Computed values

NdFe2Al (space group Pmma) | r²SCAN | density 6.39 g cm⁻³ | energy above the lowest-energy combination of other phases 44 meV per atom | density of states at the Fermi level 0.50 per eV per atom
hexagonal ZrTa$_{2}$B$_{6}$ (space group P6/mmm, #191), (11$\bar{2}$1) surface plane | r²SCAN | workfunction 4.30 eV